Simulation summary

Crystal; Case; Method; Remark; Result
chlorine-passivated silicon (111) surface; reaction SiH3(g) + Cl* → SiH3Cl(g) (abstraction by a radical) at a surface Si atom, simulation cell of area 1.15 nm²; HSE06-D3(BJ)//r2SCAN+rVV10; its k-points omit Γ, so the gap may be too wide; post-reaction slab LUMO (vs. vacuum, any volatile product removed) -4.80 eV
hydroxylated α-cristobalite SiO₂(101) (4.9 OH/nm², single silanols); etch step (*O)3Si(SH) + H2O(g) → (*O)3Si(OH) + H2S(g) (H2O replacing SH), in-plane cell area of 1.63 nm²; HSE06-D3(BJ)//r2SCAN+rVV10; -; E_LUMO of the reacted slab (E_vac = 0, any gas product removed) -1.45 eV